{"compound": "GaB4N4P", "space_group": "R3m", "method": "HSE06", "E_form [eV atom⁻¹]": -0.47}